K$_{2}$O$_{3}$Sn$_{2}$ (Pmna)
functional: r2SCAN+rVV10
calculated band gap: 1.11 eV